Calculated properties

GaRhLa (space group P4/nmm) was studied in r2SCAN+D3(BJ)+SOC, where its density of states within about 0.2 eV of the Fermi energy equals 0.730 states/eV per atom.

Within r²SCAN, a strontium-on-calcium substitution in AlAu$_{2}$Ca (space group R$\bar{3}$m) (1-in-8 replacement) is found to have a lattice parameter a of 4.454 Å, a lattice parameter c of 15.35 Å, an average nearest-neighbor distance at the 14-coordinate dopant site of 3.428 Å and a change in cell volume per atom of 1.405 %.

The (100) surface plane of Al$_{2}$GaAsSb$_{2}$ (space group I$\bar{4}$m2) (8.5 Å thick layer) was studied in HISS, where its ionization potential (IP) equals 5.4 eV.

Within r²SCAN, a vanadium-on-chromium substitution in ZnAgCr$_{4}$S$_{8}$ (space group F$\bar{4}$3m) (25% V doping) is found to have a density of states within about 0.4 eV of the Fermi energy of 0.340 states/eV per atom, a spin polarisation in the vicinity of the Fermi level of 84.44 %, a net spin magnetization integrated over the cell of 10 μB and a max. atomic spin moment m$_{s}$ of 2.814 μB.

Within r²SCAN, W$_{8}$LaC$_{9}$ (space group R3m) (dopants close together) is found to have a lattice parameter a of 8.986 Å, a lattice parameter c of 17.21 Å and a d$_{min}$(La–La) of 2.787 Å.

Ge substituting for Ga in Sc2GaAl2N5 (space group R-3m) (1 in 4) was studied in PBEsol, where its ΔE$_{sub}$ equals 1.3 eV.

A neutral interstitial boron atom in Pt$_{14}$HfMg (space group P4/mmm) (pure-element reservoirs, 32-atom supercell) was studied in r2SCAN+D3(BJ)-ATM (remark: doubtful: it includes the strain energy of another functional's geometry), where its energy of formation equals -0.5 eV.

Within PET-OMat-S (machine-learned potential), PtRh$_{4}$Ti$_{5}$ (space group P4/mmm) is found to have an elastic stiffness constant C$_{44}$ of 59.97 GPa, a Poisson's ratio from the Hill-averaged bulk and shear moduli of 0.370, an aggregate compressional wave velocity V$_{P}$ of 5.231 km s⁻¹, a v$_{t}$ (polycrystal) of 2.376 km s⁻¹ and an elastic-constant Debye temperature T$_{D}$ of 322.5 K.